Relaxed structures from a DFT study of N on O's site near the interface of amorphous HfO2 on amorphous In3GaZn2O8

They can include metastable forms and reference structures, such as a clean host or a free molecule. Learned potentials proposed many of the starting structures, and made any amorphous part.

A periodic cell (Ga20Hf80In60NO319Zn40, charge +5), relaxed in HSE06:
520
Lattice="11 11 0 -11 11 0 0 0 26.6804" pbc="T T T"
O 5.214 14.375 0.025
O 4.31 5.771 0.349
In 1.693 9.241 0.284
O 4.292 16.871 0.344
In 1.673 20.261 0.263
O 5.036 10.966 0.5
O -6.011 11.062 0.583
Ga 0.779 4.113 0.699
O -7.563 8.337 0.744
O 3.439 8.271 0.736
Ga 0.802 15.073 0.763
In -1.421 1.843 0.919
O -0.559 5.452 0.862
In -1.345 12.797 0.953
O -0.538 16.384 0.955
O 0.304 7.796 1.142
Zn 4.995 12.787 1.091
Zn -6.057 12.906 1.136
O 0.37 18.782 1.133
O -3.994 5.445 1.372
Zn 6.878 7.393 1.431
O -3.578 9.664 1.469
O 7.381 9.67 1.476
O -4.001 16.308 1.467
Zn -4.106 7.523 1.562
O -2.178 18.354 1.644
In -1.387 9.394 1.817
In -1.435 20.404 1.786
O 0.524 2.662 1.866
O 0.683 10.213 1.9
In 1.872 11.932 1.926
O 0.556 13.578 1.926
O 0.646 21.212 1.896
O 1.885 5.047 1.994
In 4.839 9.497 1.972
In -6.244 9.555 1.99
In -9.214 11.975 1.963
Zn 5.749 15.115 2
O 1.9 16.064 1.975
In 3.618 6.531 2.111
In 3.613 17.564 2.139
O -2.227 7.446 2.238
Zn -3.832 11.455 2.169
In -2.188 5.262 2.317
Zn 7.181 11.429 2.275
Ga 0.678 6.456 2.395
O 9.202 11.417 2.442
O 3.513 13.118 2.434
Zn -5.171 15.129 2.371
In -2.149 16.255 2.392
Ga 0.674 17.441 2.409
O -1.798 11.413 2.487
O -7.539 13.174 2.497
O -4.646 13.285 2.544
O 6.373 13.266 2.462
O -1.939 3.21 2.708
O 5.347 7.599 2.795
O -5.691 7.687 2.818
O 3.095 10.39 2.932
O -1.864 14.212 2.866
O -7.966 10.452 2.968
Zn 3.012 14.816 3.226
Zn 2.93 3.849 3.31
O 2.059 7.34 3.284
O 4.615 16.004 3.321
O 2.048 18.351 3.287
O 4.54 5.02 3.483
O -0.459 5.74 3.645
O -5.287 10.736 3.574
O 5.742 10.684 3.558
In 1.52 9.252 3.715
O -0.562 16.958 3.693
In 1.463 20.248 3.678
Zn 4.192 11.842 3.842
Zn -6.851 11.871 3.837
In -0.114 3.521 3.869
O -0.684 9.136 3.945
Zn 7.619 13.468 3.915
O -0.8 20.134 3.921
Zn -3.327 13.435 3.968
In -0.032 14.339 4.029
O 0.579 1.367 4.097
O -3.108 5.575 4.257
O 0.629 12.282 4.343
O -3.161 16.591 4.359
In -1.847 7.398 4.487
In -1.088 11.131 4.505
In 9.904 11.182 4.471
In -5.228 6.457 4.599
In 5.74 6.517 4.665
O 1.832 14.943 4.732
In -1.821 18.405 4.657
O -3.036 11.662 4.93
O 7.971 11.675 4.907
O 1.847 3.768 4.96
O -3.793 8.014 4.974
O 7.208 8.04 4.983
In -4.414 9.869 5.259
In 6.61 9.93 5.313
O 3.468 12.286 5.524
O -1.189 3.593 5.632
O -7.631 12.247 5.585
O 3.826 17.802 5.567
O -9.184 9.217 5.723
O -3.992 14.098 5.747
O 7.064 14.055 5.694
O -1.244 14.599 5.744
Ga -2.935 4.615 5.841
O 3.805 6.84 5.778
O 1.844 9.317 5.783
In 1.395 1.684 5.945
Ga -2.919 15.61 5.934
In 1.523 12.019 6.243
In 2.642 16.175 6.165
In 2.633 5.197 6.328
O -4.722 5.436 6.351
O -1.085 7.802 6.432
Ga -7.707 8.334 6.386
O -6.331 9.63 6.363
O 4.741 9.673 6.374
Ga 3.326 8.463 6.549
O -0.423 11.001 6.55
O 10.763 11.174 6.476
O -4.826 16.478 6.498
O -1.119 18.855 6.554
Ga -6.669 11.353 6.8
Zn 0.232 20.222 6.844
Zn 0.235 9.123 6.919
Ga 4.271 11.392 6.929
In -3.359 12.384 6.869
In 7.668 12.411 6.915
Zn 5.492 14.546 6.899
Zn -5.532 14.614 7.011
O -3.707 10.344 7.183
O 7.492 10.353 7.172
O -5.46 12.533 7.419
O 5.599 12.539 7.412
O 1.005 16.418 7.373
O -2.211 5.229 7.451
O 3.81 15.219 7.532
In -0.486 3.973 7.627
O 1.07 5.42 7.592
In -0.361 14.908 7.645
O -2.264 16.208 7.615
O 0.943 2.35 7.847
O 3.684 4.068 7.786
Ga -1.787 6.961 7.859
O 2.736 11.301 7.921
O 0.792 13.167 7.93
Zn 6.156 6.533 8.024
Ga -1.851 18.003 7.961
O -1.881 2.257 8.104
O 2.792 18.826 8.1
Zn -4.619 5.993 8.152
O 2.898 8.082 8.309
O -2.153 13.1 8.337
O -7.823 11.001 8.357
In -0.578 0.61 8.56
In -0.615 11.527 8.604
O -3.383 7.443 8.688
O 7.571 7.647 8.736
O 0.524 9.688 8.838
O 6.346 15.015 8.828
O 0.515 20.718 8.786
Zn 1.469 17.455 8.903
Zn 1.514 6.744 9.007
In -3.751 9.496 9.029
O -4.703 14.677 8.972
Zn 2.278 3.074 9.085
In 7.073 9.827 9.1
N -8.316 11.881 9.153
O -0.561 6.991 9.251
Zn 2.149 12.928 9.35
O -0.544 18.017 9.283
Zn 5.455 12.368 9.427
Zn -5.252 12.761 9.383
In -8.58 9.208 9.536
In 2.671 9.82 9.517
O 5 10.428 9.573
In -2.792 14.733 9.625
In 4.31 15.466 9.573
In -2.956 3.33 9.737
O -1.881 10.036 9.736
O 9.131 10.079 9.72
O 7.325 12.124 9.73
O -0.908 4.207 9.762
O -5.687 6.352 9.841
O 5.366 6.46 9.801
O -0.775 15.282 9.776
In -6.47 15.527 9.813
O 3.989 13.457 9.891
O -4.419 11.267 10.134
O -6.871 13.463 10.074
O -8.708 11.383 10.184
O 2.754 5.659 10.252
Ga -0.434 8.759 10.263
O 2.694 16.741 10.281
Ga -0.53 19.825 10.263
O -0.372 1.123 10.565
O -0.584 12.167 10.558
O 2.278 11.459 10.735
Ga -1.153 5.885 10.752
O 1.327 7.962 10.757
Ga -1.096 16.976 10.816
O 1.265 19.031 10.807
O -4.517 8.867 10.906
O 1.758 3.051 11.049
In -3.94 6.929 10.983
In 7.079 7.154 10.987
In 3.781 7.24 11.146
O 6.695 9.158 11.139
O -7.164 9.296 11.097
O -2.905 16.343 11.111
O -2.912 5.192 11.169
In -7.063 7.204 11.238
In -2.519 11.591 11.187
O 1.662 13.999 11.164
O -1.82 7.644 11.299
In 8.628 11.573 11.267
O -1.78 18.722 11.338
In -0.314 3.031 11.523
O 3.586 9.195 11.517
Ga 5.183 10.181 11.538
O -2.578 13.715 11.531
Ga -5.527 10.238 11.615
In -0.373 14.004 11.577
O -2.426 2.667 11.694
Zn 0.765 11.377 11.912
In 3.552 12.923 11.918
O 4.111 4.197 12.119
In 2.045 4.857 12.122
O -0.09 5.204 12.145
O -0.185 9.67 12.103
Zn -10.257 11.399 12.126
In -7.312 13.114 12.075
O 4.067 15.082 12.092
In 2.065 15.805 12.113
O -0.164 20.708 12.148
O 5.429 11.93 12.223
O -0.094 16.242 12.182
O -5.602 11.98 12.404
O 5.457 6.817 12.49
O -5.493 6.706 12.582
In 1.32 8.311 12.824
Zn -2.908 4.116 12.918
O -3.108 10.609 12.89
Zn -2.963 15.133 12.859
In 1.233 19.247 12.883
O 8.117 10.724 13.048
O 2.677 6.63 13.148
In -1.861 8.785 13.07
O 2.705 17.668 13.096
In -1.888 19.83 13.14
O -0.265 1.648 13.196
O -8.563 11.88 13.236
O -0.216 12.556 13.168
Ga 5.033 5.224 13.323
Ga 5.021 16.05 13.288
O 2.584 11.995 13.533
O -5.796 9.81 13.566
O 5.209 9.898 13.65
O -0.3 7.438 13.842
O 6.428 15.039 13.808
O -4.608 15.111 13.77
O 1.295 3.905 13.912
O 1.265 14.943 13.937
O -0.37 18.443 13.892
Zn -5.088 8.026 14.025
Zn 5.881 8.114 13.983
O -3.281 18.694 14.045
O -3.232 7.758 14.115
Hf 6.35 11.464 14.232
Zn -7.628 10.36 14.271
Zn 3.375 10.383 14.346
Hf -4.636 11.403 14.266
O -1.766 4.528 14.418
Hf -0.023 5.544 14.388
O -1.809 15.501 14.369
Hf -0.064 16.515 14.391
O -8.754 8.763 14.631
Hf 1.151 2.029 14.73
O 2.237 8.774 14.662
Zn 9.763 11.743 14.736
Hf 1.22 13.046 14.701
Zn -1.166 11.774 14.78
O 4.345 5.337 15.028
O 4.338 16.309 15.002
O -5.83 12.92 15.082
O 5.189 12.941 15.105
O -10.499 10.949 15.312
Hf 3.141 7.032 15.388
O 0.523 10.976 15.385
O -2.896 11.428 15.352
O 8.057 11.473 15.406
Hf 3.152 18.003 15.367
Zn -2.692 6.742 15.602
Zn -2.733 17.731 15.573
O -0.504 2.447 15.713
O -6.101 8.002 15.671
O 4.906 8.009 15.659
O -0.513 13.473 15.688
O 1.492 5.908 15.809
Hf -5.176 14.889 15.77
Hf 5.833 14.9 15.799
O 1.471 16.935 15.787
O -0.992 5.942 16.246
O -7.892 10.753 16.185
O -5.141 10.753 16.165
O 5.851 10.782 16.178
O -8.522 13.389 16.202
O 2.476 13.403 16.235
O -1.029 16.916 16.231
O 3.115 10.734 16.291
O -3.527 13.77 16.346
O -4.024 5.451 16.39
O 7.485 13.809 16.397
O -4.024 16.422 16.382
Hf -1.752 3.872 16.475
Hf -1.773 14.855 16.459
Hf -9.627 9.733 16.669
Hf 1.372 9.755 16.698
Hf -6.66 12.207 16.861
Hf 4.342 12.219 16.871
O 7.644 7.949 17.049
O -3.359 7.942 17.078
Hf -5.186 8.933 17.231
Hf 5.818 8.957 17.211
O 2.478 18.86 17.223
O 2.489 7.846 17.256
Hf -3.203 11.909 17.318
Hf 7.784 11.93 17.344
O -6.321 14.389 17.331
O -0.201 8.292 17.377
O 4.682 14.398 17.358
O -0.205 19.292 17.351
O 0.146 4.132 17.604
Hf 0.647 6.417 17.648
O 0.135 15.142 17.602
Hf 0.637 17.411 17.64
O -1.518 10.695 17.663
O 9.48 10.7 17.654
Hf 2.024 3.327 17.904
Hf 2.009 14.331 17.923
O -1.741 2.104 18.226
O -2.359 4.674 18.235
O -1.764 13.096 18.224
O -2.376 15.657 18.227
Hf -1.948 8.816 18.35
O -5.04 12.273 18.313
O 5.944 12.279 18.339
Hf -1.953 19.821 18.34
Hf -3.916 6.031 18.367
O -5.695 7.401 18.442
O 5.312 7.401 18.416
O -9.688 10.687 18.432
Hf -3.925 17.035 18.353
O -6.515 9.924 18.511
O 4.502 9.914 18.526
O -3.775 10.036 18.513
O 7.229 10.038 18.519
O 1.289 10.691 18.482
O 2.195 5.191 18.695
O -7.626 12.892 18.663
O 3.358 12.906 18.691
O 2.182 16.209 18.696
O 0.917 2.141 19.11
O 0.886 13.153 19.123
Hf -0.498 0.578 19.215
Hf -0.513 11.584 19.237
O -5.022 15.821 19.333
O 5.987 15.818 19.344
Hf -7.366 8.169 19.441
Hf 3.636 8.162 19.407
Hf -0.947 14.698 19.443
Hf -0.934 3.691 19.451
O -0.302 5.892 19.505
O -2.644 7.201 19.504
Hf -5.744 14.002 19.45
Hf 5.236 14.008 19.468
O -0.313 16.901 19.502
O -2.654 18.203 19.493
O 1.522 7.735 19.742
O 1.524 18.743 19.748
O -0.976 9.507 19.998
Hf -5.094 10.716 20.039
Hf 5.897 10.715 20.04
O -0.96 20.502 19.976
Hf -8.485 11.686 20.088
Hf 2.503 11.695 20.109
O -4.169 13.439 20.515
O 6.832 13.453 20.512
Hf 1.545 5.789 20.621
Hf 1.532 16.803 20.64
O -1.149 1.946 20.682
O 3.639 6.569 20.652
O 2.723 9.73 20.742
O -6.479 12.04 20.724
O 4.518 12.052 20.739
O -1.172 12.962 20.701
O -2.28 15.513 20.745
O 3.627 17.571 20.682
O -2.263 4.512 20.756
O -8.28 9.73 20.757
O -5.935 9.049 20.905
O 5.074 9.034 20.901
O 0.508 3.995 21.021
O -10.349 11.195 20.982
O 0.639 11.206 21.005
O 0.492 15.01 21.028
Hf -1.691 6.362 21.148
O -6.692 14.682 21.147
Hf -1.702 17.357 21.146
Hf 0.717 9.09 21.183
O 4.311 14.704 21.187
Hf 0.709 20.085 21.2
O 7.32 10.643 21.389
O -3.666 10.657 21.383
O -8.685 12.922 21.716
O 2.301 12.945 21.731
O 0.124 6.99 21.873
O 0.11 17.995 21.878
Hf -3.5 14.478 22.006
Hf 7.46 14.518 21.994
Hf 0.335 2.139 22.063
O -2.954 7.635 22.095
Hf 0.318 13.168 22.082
O -2.97 18.604 22.106
Hf 4.413 5.484 22.214
Hf 4.374 16.504 22.273
O -4.604 5.242 22.39
O -4.578 16.195 22.402
O 2.278 5.622 22.516
O 2.242 16.636 22.547
Hf 3.915 9.134 22.595
Hf -7.1 9.161 22.619
Hf -2.777 9.543 22.663
Hf 8.199 9.518 22.668
Hf -6.838 13.154 22.664
Hf 4.148 13.163 22.68
O 1.974 8.568 22.811
O -0.764 9.415 22.801
O 1.966 19.566 22.833
O -0.783 20.408 22.791
O -2.168 5.396 23.098
O 4.184 11.033 23.12
O -6.785 11.054 23.144
O -2.136 16.371 23.096
O -2.106 2.623 23.242
O -6.187 7.407 23.282
O 4.804 7.358 23.27
O -4.797 13.35 23.274
O 6.188 13.371 23.261
O -2.102 13.612 23.296
O 4.052 4.051 23.633
O 0.603 0.674 23.722
O 0.605 11.684 23.728
O 4.047 15.055 23.691
O 0.432 3.241 23.794
Hf -3.763 6.626 23.783
Hf 1.392 6.863 23.776
O 0.424 14.257 23.825
Hf -3.746 17.581 23.809
Hf 1.338 17.872 23.832
O 8.609 10.907 24.24
O 7.264 8.644 24.273
O -3.721 8.671 24.256
O -2.374 10.907 24.284
Hf -1.28 4.174 24.487
Hf 7.541 12.686 24.643
O 3.224 12.827 24.594
O -7.784 12.851 24.586
Hf -1.289 15.217 24.563
Hf -0.472 10.262 24.685
Hf -3.465 12.702 24.695
Hf -0.497 21.255 24.685
O -0.058 5.908 24.824
O 3.738 9.175 24.839
O -7.276 9.231 24.867
O 6.117 11.208 24.928
O -0.073 16.92 24.938
O -5.257 5.839 25.006
O 5.745 5.797 25.021
O 2.807 6.29 25.047
O -4.868 11.2 24.994
O 2.817 17.321 25.037
O 0.595 8.488 25.239
Hf 4.108 11.089 25.249
O 0.568 19.516 25.249
Hf 1.165 1.902 25.262
Hf -6.881 11.139 25.294
Hf 1.177 12.919 25.262
O -2.987 3.517 25.437
O -2.59 6.336 25.513
O -2.971 14.502 25.501
O -2.606 17.239 25.511
Hf 3.839 4.339 25.598
Hf -6.513 7.441 25.619
Hf 4.482 7.381 25.598
Hf 3.831 15.408 25.654
Hf -3.686 9.872 26.069
Hf 7.263 9.894 26.076
O -0.182 0.592 26.185
O -0.438 3.148 26.171
Zn -4.114 4.839 26.239
Hf -0.883 7.101 26.229
O -0.149 11.573 26.196
O -0.413 14.123 26.216
O -1.73 20.146 26.231
O 2.129 3.548 26.263
O -1.694 9.1 26.259
O 2.149 14.536 26.288
Zn -4.229 15.704 26.319
Hf -0.995 18.108 26.379
O -8.656 11.329 26.524
O 2.371 11.278 26.506
O -5.758 14.224 26.478
O -4.948 8.317 26.573
O 6.023 8.292 26.573
O 7.918 11.97 26.602
O -3.057 11.961 26.673
